DFT results

| Crystal | Symmetry | Case | Functional | Remark | Surface energy [J/m²] |
|---|---|---|---|---|---|
| Na2Sn2Se5 | Pbca | (100) surface | r2SCAN | - | 0.2 |
| Ba3Ta2O8 | I41/a | (001) surface | r2SCAN | - | 0.7 |
| Zn(IO3)2·H2O | P2_1/c | (100) surface plane | r2SCAN | perhaps lowered by a distortion | 0.3 |
| Nb2Fe3Co | P6_3/mmc | (11-22) surface plane | r2SCAN | - | 2.6 |